When an In atom (bonded to 6 O at 2.11 to 2.47 Å) in In-Ga-Zn oxide (amorphous, 4:1:1 metal atomic ratio) (defect-free, quenched sample 7) is calculated with HSE06 on r2SCAN geometries (remark: such values missed their lab check, which had only other elements; a learned potential made the glass), the ¹¹⁵In quadrupolar coupling constant C_Q is 180 MHz.
We ran transition-state theory on rev-vdW-DF2//r2SCAN+rVV10 on the reaction O-H* + SbCl3 → O-SbCl2* + HCl (first ligand exchange) on α-cristobalite SiO2(101) with 4.9 single silanols per nm² (1.63 nm² cell) (remark: r2SCAN+rVV10 missed its lab check on barriers; the products lie above the transition state; this method's largest rise lies between other states) and found that its log10(k/s⁻¹) from the adsorbed state at 300 °C is 7.2 and its log10(k/s⁻¹) from the adsorbed state at 400 °C is 7.9.
When the reaction Cu(hfac)(vtms)* → Cu(vtms)* + hfac* on Al-terminated θ-CuAl2(001) precovered with 1.6 hfac per nm² (1.83 nm² cell, hfac: hexafluoroacetylacetonate, vtms: vinyltrimethylsilane, SiC5H12) is calculated with harmonic transition-state theory on optB88-vdW//rev-vdW-DF2 (remark: the same calculation in rev-vdW-DF2 missed its lab check on clean surfaces' barriers; the layer rearranges into a higher form than its reference, and a lower one may exist; may be too fast, as any rise to the separated fragments isn't counted), the common logarithm of the reaction probability per surface collision from the gas phase at 300 °C, layer blocking not included is 0.0.
We ran hybrid DFT (HSE06) on the C-H pair (C_B–H_i) in cubic boron nitride (charge +1, spin 1/2, about C3v symmetry, nucleus: H with 1 N at 1.04 Å and 1 C at 1.27 Å, part of the defect, 1.27 Å from the atom with the most spin) and found that its ¹H Fermi contact coupling is -83.5 MHz, its axial component b of the ¹H hyperfine tensor (with A∥ = a + 2b) is 73.8 MHz, its atomic spin population (Voronoi partitioning) is 0.110 electrons, its Ns↑ − Ns↓ in the atom's PAW sphere is -0.015 electrons and its p contribution to the site's PAW-sphere spin magnetisation is 0.054 electrons.
When the 84 O atoms in amorphous In-Zn-O with In:Zn = 1:2 (defect-free, quenched sample 7) is calculated with DFT (r2SCAN) (remark: not checked against measurements; a learned potential made the glass), the average initial-state O 1s binding energy shift of the 6 atoms bonded to 2 In and 1 Zn, relative to the average over all O atoms is -0.19 eV, the average initial-state O 1s binding energy shift of the 27 atoms bonded to 2 In and 2 Zn, relative to the average over all O atoms is -0.01 eV, the average initial-state O 1s binding energy shift of the 3 atoms bonded to 2 In and 3 Zn, relative to the average over all O atoms is 0.16 eV, the average initial-state O 1s binding energy shift of the 7 atoms bonded to 3 In and 1 Zn, relative to the average over all O atoms is -0.06 eV, the average initial-state O 1s binding energy shift of the 3 atoms bonded to 3 In and 2 Zn, relative to the average over all O atoms is -0.06 eV and the average initial-state O 1s binding energy shift of the 28 atoms bonded to 1 In and 3 Zn, relative to the average over all O atoms is 0.07 eV.
When an extra C atom in amorphous Ta4N5 (in one cell, at the most stable site, with nearby atoms Ta 2.09, Ta 2.16, Ta 2.16, Ta 2.19, Ta 2.19, Ta 2.23 Å away, without zero-point energy) is calculated with PBEsol on rescaled r2SCAN geometries (remark: not checked against measurements; a most stable site has a host atom moved to another place, and a lower one may have been missed; a learned potential made the glass), the lowest-energy-site solution energy per atom vs. diamond is -0.81 eV.
When a recoiling S atom in MoS2 (2H polytype, bonded to 3 Mo, 150-atom cell at 0 K, at r2SCAN+rVV10's lattice, kicked along [-1 0.04 0.96 0.42], 4° from pointing at a bonded neighbour, on a line that passes 0.2 Å from the Mo atom 2.4 Å ahead, one trajectory after a recoil of 24.8 eV) is calculated with r2SCAN molecular dynamics, the E_pot(t = 444.49 fs) − E_pot(perfect crystal) is 14.07 eV and the E_pot(t = 663.24 fs) − E_pot(perfect crystal) is 12.16 eV.
When Au 3-atom cluster supported on TiN(111) with a complete F layer occupying the next layer of N sites (unreacted with the surface) is calculated with DFT (PBEsol) (remark: the same calculation in r2SCAN+rVV10 missed its lab check; rests on an intact structure that is metastable against reacting with the surface; an idealized termination), the energy difference between heaped or upright and flat-lying structures (former minus latter) is 0.18 eV.
We ran r2SCAN ΔSCF on an O atom (of a hydroxyl; neighbours Zn at 2.09 Å (which has 4 O), In at 2.19 Å (5 O), In at 2.28 Å (5 O); H at 1.016 Å; 1.02 Å from the defect) at interstitial H (charge -1; as a hydroxyl; nearest metals Zn at 2.5 Å, In at 2.7 Å, In at 2.9 Å, In at 2.9 Å and In at 3.1 Å) in amorphous In-Zn-O with In:Zn = 5:1 (remark: a learned potential made the glass; it may ionize in a larger cell; metals trap two of the electrons, and in HSE06 such forms are almost never as stable as charge +1; includes a lasting rearrangement of the glass; without the cell's charged background, about 0.2 eV higher per unit of positive charge) and found that its O 1s core-level shift (CLS) from the mean O binding energy in the pristine film is 1.00 eV.
We ran DFT (r2SCAN) on the Ge-C pair (Ge_C–C_i) in cubic diamond (carbon) (charge -2, Cs symmetry, local vibrational mode: the 5th highest of 5 found about its light atoms, mostly of atoms other than the defect's C) (remark: the defect has a further local mode, which wasn't calculated) and found that its fraction of the mode's kinetic energy on a nearby C atom (4th largest contribution among 5 such atoms) is 0.04 and its fraction of the mode's kinetic energy on a nearby C atom (5th largest contribution among 5 such atoms) is 0.02.
We ran HSE06 on r2SCAN geometries on a Zn atom (bonded to 4 O; 3.59 Å from the defect) at interstitial H (charge -1; as a hydroxyl; nearest metals Ga at 2.6 Å, In at 2.7 Å, In at 2.7 Å, Zn at 2.8 Å and Zn at 2.8 Å) in In-Ga-Zn oxide (amorphous, 3:1:2 metal atomic ratio) (remark: such values missed their lab check; a learned potential made the glass; metals trap two of the electrons, and in HSE06 such forms are almost never as stable as charge +1; includes a lasting rearrangement of the glass) and found that its electric quadrupole interaction constant C_Q(⁶⁷Zn) is -21.0 MHz.
When gallium on the arsenic site near the Al2O3/In0.5Ga0.5As(110) interface (3.1 Å into the In0.5Ga0.5As from interface 1, the upper (110) face of In0.5Ga0.5As against Al2O3, at a site bonded to 2 Ga + 2 In) is calculated with DFT (r2SCAN) (remark: one site in one model; one charge is only metastable; the same calculation in HSE06 missed its lab check), the Et − Ev (+2/+1), In0.5Ga0.5As is -0.18 eV, the Et − Ev (+2/0), In0.5Ga0.5As is -0.26 eV, the Et − Ev (+1/0), In0.5Ga0.5As is -0.33 eV, the Et − Ev (0/-1), In0.5Ga0.5As is 0.61 eV, the Et − Ev (0/-2), In0.5Ga0.5As is 0.58 eV and the Et − Ev (-1/-2), In0.5Ga0.5As is 0.55 eV.
When the reaction Si-O + HCl → Si-Cl + H-O of one molecule with one Si-O bond in amorphous SiOCN (hydrogen content 11 at.%, cell composition Si40O40N18C10H14) (at one 1.62 Å bond picked as typical, with the attacked Si bonded to 3 O and 1 N, and the leaving O to 2 Si at an angle of 120° to the bond) is calculated with r2SCAN+rVV10 (remark: this method missed its lab check on reaction energies; the glass is a bond-switching model; the attacked bond doesn't fully break), the overall reaction energy from the free gas molecule and guest-free glass to the product (negative if downhill) is 1.44 eV.
We ran HSE06 on r2SCAN geometries on an O atom (bonded to 2 Ga and 1 Zn at 1.81 to 1.96 Å) in amorphous Ga-Zn-O with Ga:Zn = 1:2 (defect-free, quenched sample 3) (remark: such values missed their lab check; a learned potential made the glass) and found that its C_Q(¹⁷O) is 5.99 MHz.
We ran LAK on r2SCAN geometries on a Ga atom (bonded to 4 O; 3.73 Å from the defect) at interstitial H (charge -1; as H on metal; nearest metals Zn at 1.7 Å, Zn at 1.8 Å, Zn at 2.8 Å, Zn at 3.3 Å and Zn at 3.4 Å) in amorphous Ga-Zn oxide (Ga:Zn = 1:5) (remark: such values missed their lab check; a learned potential made the glass; usually not the lowest form at this charge; the sign means little, as η is near 1) and found that its C_Q(⁷¹Ga) is -9.9 MHz.
We ran DFT (r2SCAN) on Si on Al's site next to Zn on Al's site in alpha-Al2O3 in R-3c (charge 0, atom: Zn with 6 O at 1.91 to 2.25 Å, part of the defect) and found that its Zn Bader charge q (ground state) is 1.35 e.
When a loss peak (mostly the antisymmetric C-H stretch of CH3 bonded to C) in the infrared difference spectrum (after less before, reacting groups only, field normal to the surface, 20 cm-1 line width) of the step ZnEt* → Zn* + Et* (earlier: ZnEt2 dissociates at its bond to Et) on bare Ir(111) (1.0 nm² cell) is calculated with r2SCAN+rVV10 (remark: such values missed their lab check in r2SCAN+rVV10; noisy force constants; the product may have lower forms), the ω_harm is 3045 1/cm.
We ran r2SCAN on HSE06 geometries on a Pt atom occupying a Ga lattice site in zinc-blende gallium arsenide in F-43m (charge +1, spin 1, about Cs symmetry, nucleus: Pt with 4 As at 2.42 to 2.44 Å, part of the defect and with the most spin) (remark: transition-metal guests' couplings missed their lab check; the ground state is unsure; sensitive to the k-mesh; the orbital term is left out, and may be large; in a test radical the isotropic part was over 25% off the all-electron value) and found that its ¹⁹⁵Pt dipolar hyperfine constant A_dip (A∥ = A_iso + 2A_dip) is -90.6 MHz.
We ran RPBE on rescaled rev-vdW-DF2 geometries on Zr_Si in Mo3Si(110) (Si-terminated, top-plane site) (remark: the same calculation in rev-vdW-DF2 missed its lab check on pure metals) and found that its substitution energy E_sub (Zr on the Si site, elemental solid reference states) is 1.39 eV and its ΔE_seg (this site minus the equivalent site at 3.2 Å depth) is -0.83 eV.
When Li migration by the vacancy mechanism in Zr in P63/mmc (on Zr's site, paired with a vacancy of Zr) is calculated with RPBE on r2SCAN geometries (remark: not checked against measurements), the migration energy in the (001) plane is 0.56 eV, the upper bound on the barrier to 3D long-range migration, Em is 0.75 eV, the peak energy of the highest impurity–vacancy exchange step, measured from the most strongly bound impurity–vacancy pair is 0.55 eV and the binding energy of the solute–vacancy pair (positive values mean binding) is 0.06 eV.
When a single Fe adatom at a B step (with a triangular microfacet) of Ru(0001) is calculated with DFT (PBEsol), the closest Ru contact distance at the base of the step is 2.38 angstrom, the Bader charge at the step's foot is 0.33 e and the Hirshfeld local magnetic moment magnitude at the bottom of the step is 2.99 μ_B.
We ran hybrid DFT (HSE06) on an O vacancy with added NH near the interface of amorphous La2O3 on amorphous SiO2 (1.8 Å into the amorphous La2O3 from interface 1) (remark: one site in one model; the passivant doesn't stay bonded at the defect) and found that its total spin magnetization in charge state +5 is 1 μ_B and its largest atomic Hirshfeld spin population, on N, charge state +5 is 0.49 μ_B.
When C on Al's site in wurtzite AlN in P63mc (net spin 1 μB at charge 0 and 0 μB at charge -1) is calculated with DD-r2SCAN (remark: such values missed their lab check), the full width at half maximum of the emission band at 0 K for hole capture at charge -1 is 0.86 eV.
When a parallel-plate capacitor of wurtzite-type Al0.67Sc0.33N(0001) with both Mo(110) plates grounded (8 cation planes thick, ordered alloy with zigzag chains of the rarer cation, bcc Mo strained to fit the film, abrupt single-domain model, with 1/3 N removed and 1/3 O added for each outermost cation at its top interface, polarized toward the top interface, at the interface that the polarization points away from) is calculated with r2SCAN+rVV10 (remark: not checked against measurements), the number of contacts per unit area between film Sc and electrode Mo atoms is 15.7 per nm², the length of the shortest contact between scandium in the film and molybdenum in the electrode is 2.74 angstrom and the average length of interfacial contacts between Sc atoms of the film and Mo atoms of the electrode is 3.28 angstrom.